DFT results

PBE0@PBE predicts that a two-dimensional crystal of 10H-PbI2 (1 ML) has a VBM depth below vacuum of 7.22 eV.